Calculated properties

Q: What does hybrid DFT (HSE06) give for PbSnBeSe₃ (lead tin beryllium selenide) (I4mm)?
A: The calculated smallest direct gap is 0.907 eV.

Q: What does DFT-PBEsol give for UPdAu4 (F-43m)?
A: The volume is 18.4 Å³/atom.

Task: estimate the DFT-PBEsol result for Ba₂SrTi₃O₉ (barium strontium titanium oxide) (Amm2) ((010) biaxial strain, ε = -1.5%).
Answer: hole mass (harmonic mean over directions) 1.186 m_e, energy relative to the unstrained cell 6.420 meV/atom and mean in-plane stress, positive in tension -5.547 GPa

Q: What does DFT-PBEsol give for ZnCd₃TeSe₃ (R3m) (remark: without LO-TO splitting)?
A: The highest zone-center phonon frequency is 192 cm-1.